DFT results

[DD-RSH-CAM] zircon-type hafnium orthosilicate, C dopant on a Hf site (C_{Hf}): ZPL energy for hole capture by the -1 charge state = 5.08 eV, reorganization energy for hole capture by the q = -1 defect = 2.70 eV, average phonon energy for hole capture in charge state -1 = 104 meV, lower-bound estimate of the Huang–Rhys parameter S for hole trapping in charge state -1 = 26.0, classical barrier for nonradiative hole capture in charge state -1 = 0.52 eV, photoluminescence peak energy for radiative recombination of a valence-band hole with the defect in charge state -1 = 2.38 eV
[r²SCAN with HSE06 band edges] InAlP2 (P-4m2), Ti on Al's site (remark: this method missed its lab check on levels): ZPL (e⁻ capture at q = +1) = 1.28 eV, relaxation energy for electron capture in charge state +1 = 0.18 eV, mean phonon energy ħω for electron capture at q = +1 = 41 meV, lower bound on the Huang–Rhys factor S for electron capture in charge state +1 = 4.4, classical nonradiative multiphonon (NMP) barrier for electron capture in charge state +1 = 1.64 eV, emission FWHM at 300 K for electron capture in charge state +1 = 0.25 eV
[DD-RSH-CAM] ordered In0.25Al0.75P (P-43m), Li dopant on an In site (Li_{In}), atomically ordered alloy: ZPL (e⁻ capture at q = -1) = 1.56 eV, relaxation energy for electron capture in charge state -1 = 0.43 eV, mean phonon energy ħω for electron capture at q = -1 = 38 meV, lower bound on the Huang–Rhys factor S for electron capture in charge state -1 = 11.4, classical nonradiative multiphonon (NMP) barrier for electron capture in charge state -1 = 0.75 eV, emission maximum assuming radiative electron capture by a center of charge -1 = 1.13 eV
[DD-RSH-CAM] luzonite Ga0.75Al0.25As, interstitial Cr atom (Cr_{i}), atomically ordered alloy (remark: a lower state may be missing; a less sure level; a charge may not be stable; this method missed its lab check on levels): ZPL (e⁻ capture at q = +2) = 1.69 eV, relaxation energy for electron capture in charge state +2 = 0.27 eV, emission maximum assuming radiative electron capture by a center of charge +2 = 1.42 eV, emission FWHM at 300 K for electron capture in charge state +2 = 0.29 eV
[r²SCAN+rVV10 with HSE06 band edges] stibnite antimony(III) sulfide, Y dopant on a Sb site (Y_{Sb}), substitutional on Wyckoff letter c (multiplicity 4), sulfur coordination number 5, mean neighbour distance 2.70 Å: ZPL energy for hole capture by the -2 charge state = 1.17 eV
[DFT-HSE06] α-gallia (R-3c), Ir dopant on a Ga site (Ir_{Ga}): ZPL energy for hole capture by the 0 charge state = 2.40 eV, reorganization energy for hole capture by the q = 0 defect = 0.81 eV, average phonon energy for hole capture in charge state 0 = 74 meV, lower-bound estimate of the Huang–Rhys parameter S for hole trapping in charge state 0 = 10.9, classical barrier for nonradiative hole capture in charge state 0 = 0.78 eV, photoluminescence peak energy for radiative recombination of a valence-band hole with the defect in charge state 0 = 1.59 eV
[DD-RSH-CAM] ordered Mg0.75Cd0.25Te (P-43m), interstitial Ti atom (Ti_{i}), atomically ordered alloy (remark: a lower state may be missing; this method missed its lab check on levels): ZPL energy for hole capture by the +1 charge state = 2.02 eV, reorganization energy for hole capture by the q = +1 defect = 0.28 eV, average phonon energy for hole capture in charge state +1 = 26 meV, lower-bound estimate of the Huang–Rhys parameter S for hole trapping in charge state +1 = 10.5, classical barrier for nonradiative hole capture in charge state +1 = 2.73 eV, photoluminescence peak energy for radiative recombination of a valence-band hole with the defect in charge state +1 = 1.74 eV
[r²SCAN with HSE06 band edges] cubic boron monoarsenide, Li dopant on a B site (Li_{B}): ZPL energy for hole capture by the -2 charge state = 1.01 eV
[r²SCAN+rVV10 with HSE06 band edges] Bi3SbTe6 (R-3m), interstitial C atom (C_{i}), atomically ordered alloy (remark: a lower state may be missing; this method missed its lab check on levels): ZPL energy for hole capture by the -1 charge state = 0.44 eV, reorganization energy for hole capture by the q = -1 defect = 0.14 eV, average phonon energy for hole capture in charge state -1 = 27 meV, classical barrier for nonradiative hole capture in charge state -1 = 0.15 eV, emission bandwidth at 300 K for hole capture by a center of charge -1 = 0.21 eV
[DD-RSH-CAM] B-Nb2O5 (C2/c), interstitial Co (remark: a lower state may be missing; this method missed its lab check on levels): ZPL (e⁻ capture at q = +3) = 2.79 eV, relaxation energy for electron capture in charge state +3 = 1.01 eV, mean phonon energy ħω for electron capture at q = +3 = 77 meV, lower bound on the Huang–Rhys factor S for electron capture in charge state +3 = 13.2, classical nonradiative multiphonon (NMP) barrier for electron capture in charge state +3 = 0.78 eV, emission maximum assuming radiative electron capture by a center of charge +3 = 1.78 eV
[DD-RSH-CAM] ordered Ga0.25Al0.75P (P-43m), Ge dopant on a P site (Ge_{P}), atomically ordered alloy (remark: this method missed its lab check on levels): ZPL (e⁻ capture at q = 0) = 1.62 eV, relaxation energy for electron capture in charge state 0 = 0.35 eV, mean phonon energy ħω for electron capture at q = 0 = 40 meV, lower bound on the Huang–Rhys factor S for electron capture in charge state 0 = 8.7, classical nonradiative multiphonon (NMP) barrier for electron capture in charge state 0 = 1.17 eV, emission maximum assuming radiative electron capture by a center of charge 0 = 1.27 eV
[DD-RSH-CAM] zinc telluride, Pd dopant on a Zn site (Pd_{Zn}): ZPL (e⁻ capture at q = 0) = 1.89 eV, relaxation energy for electron capture in charge state 0 = 0.20 eV, mean phonon energy ħω for electron capture at q = 0 = 18 meV, lower bound on the Huang–Rhys factor S for electron capture in charge state 0 = 11.3, classical nonradiative multiphonon (NMP) barrier for electron capture in charge state 0 = 3.46 eV, emission maximum assuming radiative electron capture by a center of charge 0 = 1.68 eV